{"formula": "Al", "sg": "Fm-3m, no. 225", "case": "freestanding NW (wire axis ∥ [111], D = 0.59 nm), 12 atoms per unit cell", "xc": "PBEsol on rescaled r²SCAN geometries", "remark": "this method missed its lab check on elements' work functions; partly reconstructed from the ideal cut; counted from a Fermi level inside its gap", "work function [eV]": 4.12}
{"formula": "Mo", "sg": "Im-3m, no. 229", "case": "freestanding NW (wire axis ∥ [110], D = 0.79 nm), 14 atoms per unit cell", "xc": "RPBE on rescaled r²SCAN geometries", "remark": "this method missed its lab check on elements' work functions", "work function [eV]": 3.61}
{"formula": "copper (100) surface, bare before adsorption, with 3.9 × 10¹⁴ O atoms/cm² adsorbed", "case": "A = 1.01 nm² per surface cell", "xc": "RPBE//r²SCAN+rVV10", "remark": "r2SCAN+rVV10 missed its lab check on level shifts", "work function Φ [eV]": 4.80, "work function change relative to the unmodified surface [eV]": 0.46}
{"formula": "ruthenium (0001) surface, bare before adsorption, with 11.9 × 10¹⁴ Cl atoms/cm² adsorbed", "case": "A = 0.76 nm² per surface cell", "xc": "r²SCAN+rVV10", "remark": "this method missed its lab check on level shifts", "work function Φ [eV]": 5.82, "work function change relative to the unmodified surface [eV]": 0.74}